Simulation summary

binary-encounter-Bethe (BEB) theory on G0W0 levels//ωB97X-D3(BJ) run on gaseous SiMe(NHMe), name: methyl(methylamido)silicon (remark: this method missed its lab check) finished: maximum total ionisation cross section by electron impact = 12.7 Å²
binary-encounter-Bethe (BEB) theory on G0W0 levels//ωB97X-D3(BJ) run on gaseous SiFBr2I, name: dibromofluoroiodosilane (remark: this method missed its lab check) finished: maximum total ionisation cross section by electron impact = 16.7 Å²
binary-encounter-Bethe (BEB) theory on Hartree-Fock orbitals with an ωB97M-V threshold run on gaseous SiMe3(nBu), name: butyltrimethylsilane (remark: this method missed its lab check) finished: maximum total ionisation cross section by electron impact = 22.6 Å²
binary-encounter-Bethe (BEB) theory on G0W0 levels//ωB97X-D3(BJ) run on gaseous InCl3(NHMe2), name: trichloro(dimethylamine)indium (remark: this method missed its lab check) finished: maximum total ionisation cross section by electron impact = 22.4 Å²
binary-encounter-Bethe (BEB) theory on Hartree-Fock orbitals with an ωB97M-V threshold run on gaseous SnCl2(C2H4), name: dichloro(ethylene)tin (remark: this method missed its lab check) finished: maximum total ionisation cross section by electron impact = 15.3 Å²
binary-encounter-Bethe (BEB) theory on G0W0 levels//ωB97X-D3(BJ) run on gaseous As(NH2), name: amidoarsenic (remark: this method missed its lab check; a ground state's spin is unsure) finished: maximum total ionisation cross section by electron impact = 7.21 Å²
binary-encounter-Bethe (BEB) theory on G0W0 levels//ωB97X-D3(BJ) run on gaseous GaMe3(C2H4), name: (ethylene)trimethylgallium (remark: this method missed its lab check) finished: maximum total ionisation cross section by electron impact = 19.0 Å²
binary-encounter-Bethe (BEB) theory on G0W0 levels//ωB97X-D3(BJ) run on gaseous CHF2CF2CHF2, name: 1,1,2,2,3,3-hexafluoropropane (remark: this method missed its lab check) finished: maximum total ionisation cross section by electron impact = 12.1 Å²
binary-encounter-Bethe (BEB) theory on G0W0 levels//ωB97X-D3(BJ) run on gaseous SnCl4(OMe2), name: tetrachloro(dimethyl ether)tin (remark: this method missed its lab check) finished: maximum total ionisation cross section by electron impact = 24.7 Å²
binary-encounter-Bethe (BEB) theory on G0W0 levels//ωB97X-D3(BJ) run on gaseous TaCl3(NMe2), name: trichloro(dimethylamido)tantalum (remark: not checked against measurements) finished: maximum total ionisation cross section by electron impact = 23.7 Å², electron energy at the ionization cross section maximum = 70 eV
binary-encounter-Bethe (BEB) theory on G0W0 levels//ωB97X-D3(BJ) run on gaseous PMe2(OSiMe3), name: dimethyl(trimethylsiloxy)phosphine (remark: this method missed its lab check) finished: maximum total ionisation cross section by electron impact = 24.8 Å²
binary-encounter-Bethe (BEB) theory on G0W0 levels//ωB97X-D3(BJ) run on gaseous Zr(OMe)4, name: tetramethoxozirconium (remark: not checked against measurements) finished: maximum total ionisation cross section by electron impact = 24.6 Å², electron energy at the ionization cross section maximum = 81 eV
binary-encounter-Bethe (BEB) theory on G0W0 levels//ωB97X-D3(BJ) run on gaseous Ni(dmap)2, name: bis(1-dimethylamino-2-propoxo)nickel (remark: not checked against measurements) finished: maximum total ionisation cross section by electron impact = 42.6 Å², electron energy at the ionization cross section maximum = 80 eV
binary-encounter-Bethe (BEB) theory on G0W0 levels//ωB97X-D3(BJ) run on gaseous HfF, name: hafnium monofluoride (remark: not checked against measurements) finished: maximum total ionisation cross section by electron impact = 7.32 Å², electron energy at the ionization cross section maximum = 58 eV
binary-encounter-Bethe (BEB) theory on G0W0 levels//ωB97X-D3(BJ) run on gaseous BH3(thf), name: trihydrido(tetrahydrofuran)boron (remark: this method missed its lab check) finished: maximum total ionisation cross section by electron impact = 15.4 Å²
binary-encounter-Bethe (BEB) theory on Hartree-Fock orbitals with an ωB97M-V threshold run on gaseous Si3H8, name: trisilane (remark: this method missed its lab check) finished: maximum total ionisation cross section by electron impact = 12.9 Å²